{"compound": "Zr2CoNiGe2", "space_group": "P-4m2", "method": "AM05", "net magnetization [Bohr magnetons per atom]": 0.1}
{"compound": "IrNiO4(001)", "space_group": "P2/c", "system": "5.0-Å-thick slab", "method": "DFT (LDA)", "net magnetization [Bohr magnetons per atom]": 0.0}
{"compound": "MoCoNi", "space_group": "P3m1", "system": "(11-20) surface, 3.9 Å film", "method": "DFT-PBEsol", "net magnetization [Bohr magnetons per atom]": 0.5}
{"compound": "Zr2CrWTa4C8", "space_group": "P-1", "method": "HSEsol", "net magnetization [Bohr magnetons per atom]": 0.1}
{"compound": "Ru2Co2NiRh", "space_group": "Pmm2", "method": "DFT-r2SCAN", "net magnetization [Bohr magnetons per atom]": 0.8}
{"compound": "CoNiCu4(11-20)", "space_group": "R-3m", "system": "3.8-Å-thick slab", "method": "DFT-r2SCAN", "net magnetization [Bohr magnetons per atom]": 0.4}
{"compound": "Fe3In4", "space_group": "C2/m", "method": "HSE03", "net magnetization [Bohr magnetons per atom]": 1.1}
{"compound": "rock-salt chromium mononitride(001)", "space_group": "Fm-3m", "system": "18.2-Å-thick slab", "method": "DFT-HSE06", "remark": "not the ground state", "net magnetization [Bohr magnetons per atom]": 1.5}